At the GGA-PBEsol level, MoNbCN (P3m1, no. 156) shows a lattice constant a of 2.905 Å, a lattice constant c of 5.747 Å, a density of 8.494 g/cm³, a mean distance to the nearest neighbour of 2.189 Å, a shortest distance from Nb to its first shell of neighbours of 2.215 Å and a longest distance from Nb to its first shell of neighbours of 2.244 Å. At the PBE+D3(BJ) level, BiSeS (C2/m) shows a lattice constant a of 16.22 Å, a lattice constant b of 4.072 Å, a lattice constant c of 11.37 Å, a density of 7.126 g/cm³, a mean distance to the nearest neighbour of 2.554 Å and a β of the conventional cell of 127.4 °. At the DFT-LDA level, SnPbSr₆O₂ (P4/mmm, no. 123) shows a lattice constant a of 5.046 Å, a lattice constant c of 10.09 Å, a density of 5.715 g/cm³, a mean distance to the nearest neighbour of 2.729 Å, a shortest distance from O to its first shell of neighbours of 2.517 Å and a longest distance from O to its first shell of neighbours of 2.526 Å. At the GGA-PBE level, TiTaV₂C₄ (P2/c, no. 13) (ε_biax = -1.5% in the (100) plane) shows a lattice constant a of 5.276 Å, a lattice constant b of 5.982 Å, a lattice constant c of 5.174 Å, a density of 8.150 g/cm³, a mean distance to the nearest neighbour of 2.095 Å and a shortest distance from V to its first shell of neighbours of 2.070 Å. According to GGA-PBE, In₄P₂AsSb (Pmm2, no. 25) (+2.25% axial strain in the [010] direction) has a lattice constant a of 4.474 Å, a lattice constant b of 4.371 Å, a lattice constant c of 12.22 Å, a density of 4.988 g/cm³, a mean distance to the nearest neighbour of 2.660 Å and a shortest distance from Sb to its first shell of neighbours of 2.817 Å. At the GGA-PBEsol level, MnCoTi2O6 (R3) shows a lattice constant a of 4.986 Å, a lattice constant c of 13.88 Å, a density of 5.093 g/cm³ and a mean distance to the nearest neighbour of 1.916 Å. According to GGA-PBE, ordered GaAs₀.₆Sb₀.₄ (R3m, no. 160) (pressure: 2 GPa) has a lattice constant a of 4.151 Å, a lattice constant c of 50.89 Å, a density of 5.358 g/cm³, a mean distance to the nearest neighbour of 2.499 Å, a shortest distance from As to its first shell of neighbours of 2.457 Å and a longest distance from As to its first shell of neighbours of 2.517 Å. At the r2SCAN meta-GGA level, famatinite Cu₃SbS₄ (I4̄2m, no. 121) shows a lattice constant a of 5.371 Å, a lattice constant c of 10.74 Å, a density of 4.724 g/cm³, a mean distance to the nearest neighbour of 2.307 Å, a shortest distance from S to its first shell of neighbours of 2.287 Å and a longest distance from S to its first shell of neighbours of 2.439 Å. Measurements on Cu3SbS4 (I-42m) find a = 5.384, c = 10.77 Å (famatinite, tetragonal) and a density of 4.52 g/cm³ (famatinite, given as specific gravity).